rVV10 gives monoclinic Te2AsPS (#12) a ΔHf of 0.01 eV per atom.

PBEsol predicts that a Li dopant on a Zn site (site 4 of 4) in trigonal magnesium zinc oxide MgZn2O3 (#156) (1 of 16 replaced) has an energy of substitution of 0.64 eV.

r2SCAN gives orthorhombic Ti4BN2 (#63) a lattice parameter a of 3.046 Å, a unit-cell edge length b of 9.882 Å and a cell length c of 10.21 Å.

HISS+SOC gives the tetragonal lithium niobium oxide Li3NbO4 (1 0 0) surface (#139) (slab thickness = 6.1 Å) a calculated VBM–CBM gap of 4.02 eV.

PBEsol+DMFT predicts that a Nb dopant on a Pt site in L12 CrPt3 (1 of 24 replaced) has a highest long-lived on-site d-electron moment in the paramagnetic (PM) phase of 3.495 Bohr magnetons and a maximum instantaneous local moment of a d shell of 3.744 Bohr magnetons.

r2SCAN predicts that the tetragonal intermetallic RuPtNi2Al2 (1 1 0) surface (#99) (slab thickness = 7.9 Å) has a mean distance to the closest neighbouring atom of 2.441 Å, a slab thickness d between the centres of the outermost atoms of 6.352 Å and a smallest interatomic separation of 2.308 Å.

r2SCAN predicts that a neutral In-on-Te antisite defect (next to 2 In, 1 La and 3 Sr) in monoclinic strontium lanthanum indium telluride Sr2LaInTe4 (#10) (cell size N_atoms = 32) has an average outward relaxation of the first-neighbor shell around the defect of -0.066 Å and a largest displacement of a host atom of 0.220 Å.

v2-sregTM predicts that a film, in (10-11) orientation, of intermetallic IrPd2Sn4 (approximately 11 Å thick, indexed in the ordered unit cell, with Pb on the outermost Sn sites) has a N(E) within ~0.2 eV of EF of 0.481 states/eV per atom.

PBEsol predicts that orthorhombic intermetallic Pt6Ni5Zn (#71) has a longitudinal wave velocity of the polycrystalline aggregate of 4.750 km s⁻¹, an aggregate shear-wave velocity VS of 2.404 km s⁻¹ and a Debye temperature from elastic constants of 341.0 K.

r2SCAN+rVV10 gives the tetragonal intermetallic Ti4WCo3 (1 1 0) surface (#123) (slab thickness = 10.7 Å) a surface formation energy of 2.51 J/m².

Experimentally, HgSe (F-43m) has a band gap of 0.0 eV (zero-gap material). HSE06+D3(BJ) predicts that orthorhombic mercury selenide HgSe (#62) has a calculated max. energy gap near EF of 0.822 eV and a calculated highest occupied to lowest unoccupied eigenvalue gap of 0.822 eV.

LDA gives monoclinic MgSiPAs (#9) (remark: doubtful: it includes the strain energy of another functional's geometry) a ΔHf of -0.36 eV per atom.